Calculated properties

[GGA-PBEsol] Mg4ZnO5 (space group I4/m): elastic constant C33 = 288.9 GPa, elastic constant C44 = 131.9 GPa, Poisson's ratio (Hill average) = 0.222, longitudinal speed of sound in a polycrystal = 8.605 km/s, transverse speed of sound in a polycrystal = 5.143 km/s, elastic Debye temperature = 802.6 K
[GGA-PBE] CuZrSiAs (space group P4/nmm), Ga incorporated on the Si sublattice, 12.5% Ga doping: density of states within about 0.4 eV of the Fermi level = 0.204 states/eV per atom